First-principles data

r2SCAN+rVV10 shifted to the HSE06 gap predicts that C36H30Ge2O2 (P-1) has a direct absorption edge (α = 1 μm⁻¹) of 5.40 eV, a calculated absorption edge offset above Eg of 0.47 eV, a direct absorption edge (α = 10 μm⁻¹) of 5.79 eV, a coefficient of direct absorption for 589 nm light of 0.00 per μm and a η_max of an ideal 0.5 μm thick solar cell (direct transitions only) of 0.0 %.

r2SCAN shifted to the HSE06 gap gives Ac2(CN2)S2 (C2/m) a direct absorption edge (α = 1 μm⁻¹) of 4.40 eV, a calculated absorption edge offset above Eg of 0.32 eV, a direct absorption edge (α = 10 μm⁻¹) of 4.80 eV, a coefficient of direct absorption for 589 nm light of 0.00 per μm and a η_max of an ideal 0.5 μm thick solar cell (direct transitions only) of 0.0 %.

r2SCAN+rVV10 shifted to the HSE06 gap gives C5H16ClN2O4PPd (P-1) a direct absorption edge (α = 1 μm⁻¹) of 4.91 eV, a calculated absorption edge offset above Eg of 0.90 eV, a direct absorption edge (α = 10 μm⁻¹) of 5.98 eV, a coefficient of direct absorption for 589 nm light of 0.00 per μm and a η_max of an ideal 0.5 μm thick solar cell (direct transitions only) of 0.0 %.

r2SCAN shifted to the HSE06 gap predicts that Sn3(P2O7)2 (P21/c) has a direct absorption edge (α = 1 μm⁻¹) of 4.86 eV, a calculated absorption edge offset above Eg of 0.06 eV, a direct absorption edge (α = 10 μm⁻¹) of 4.90 eV, a coefficient of direct absorption for 589 nm light of 0.00 per μm and a η_max of an ideal 0.5 μm thick solar cell (direct transitions only) of 0.0 %.